First-principles data

* MgTe in R-3m, -1% uniaxial strain along [11-20]: vdW-DF (remark: without LO-TO splitting) top zone-centre optical mode 245 cm⁻¹
* Ir4Fe in R-3m: PBEsol (remark: without LO-TO splitting) top zone-centre optical mode 285 cm⁻¹
* Au2Al2Se3S in Pm: PET-MAD-S 1.6+D3(BJ) (machine-learned potential) (remark: without LO-TO splitting) top zone-centre optical mode 476 cm⁻¹
* ZrAuIn in F-43m: LDA (remark: without LO-TO splitting) top zone-centre optical mode 183 cm⁻¹